Calculated properties

crystal & symmetry & system & theory & remark & result \\
\hline
H$_6$LiN$_3$Na$_2$ & P4$_2$/m & hydrogen vacancy, 8k position, fractional coordinates 0.24, 0.31, 0.43 & r2SCAN with HSE06 band edges & further charges may be stable & acceptor ionization energy (0/-) 2.19 eV; E$_{CBM}$ - E(0/-) 1.80 eV \\
La$_2$O$_6$PdZn & P2$_1$/c & interstitial hydrogen atom & r2SCAN with HSE06 band edges & - & E(+/0) - E$_{VBM}$ 2.35 eV; donor ionization energy (+/0) 0.58 eV; acceptor ionization energy (0/-) 2.77 eV; E$_{CBM}$ - E(0/-) 0.17 eV \\